{"compound": "tetragonal CuAl₂", "space_group": "I4/mcm, No. 140", "system": "randomly distributed substitutional Mo on Al sites, defect-to-lattice-site ratio 2.9:100, corresponding to 4% of the aluminum positions", "method": "DFT (PBEsol)", "density of states at the Fermi level [states/(eV atom)]": 0.36}